DFT results

* lithiowodginite (LiTa3O8), V_{Ta} defect, on the 8f position with (x, y, z) = (0.24, 0.09, 0.75): HSE 0–0 transition energy for electron capture starting from charge state -1 2.66 eV, Franck–Condon relaxation energy on electron trapping by the -1 charge state 1.99 eV, avg. phonon energy (e⁻ capture at q = -1) 85 meV, classical barrier height E_b for radiationless electron capture at defect charge -1 0.06 eV